Computed values

Crystal  Space group  System  Functional  Remark  Result
NbIrCuAl  F-43m  (110) surface, 6.5 Å film  HLE17  -  work function φ 4.9 eV
GaSI  Pmn2$_1$  neutral iodine vacancy, pure-element reservoirs, 36-atom supercell  rVV10  -  formation energy 1.7 eV
CrPt$_6$Sb  P4/mmm  neutral antisite chromium on the antimony sublattice, periodic cell with 32 atoms  TM  -  electronic DOS in a window of about ±0.4 eV centered on the Fermi energy 0.949 states/eV per atom; electron spin polarization in an energy window around E$_F$ 47.93 %; net spin magnetic moment per cell 16.22 μB; largest on-site spin moment 3.054 μB
ordered Hf$_{0.8}$Zr$_{0.2}$C  I4/mmm  (110) facet, 4.6 Å thick film  HSE12s  doubtful: it includes the strain energy of another functional's geometry  surface energy γ 1.9 J/m²